First-principles data

Li4ZnAs2 (R3m) was studied in an optimally tuned hybrid (PBE-based), where its tuned share of exact exchange at short range equals 32.8 % and its spread of the Wannier function that it's tuned on equals 3.07 Å². Within DFT (r2SCAN), RbZnAlP2 (P63mc) (temperature: 300) is found to have a free path beyond which half of the heat is carried at 300 K by the Boltzmann equation in r2SCAN of 18.1 nm.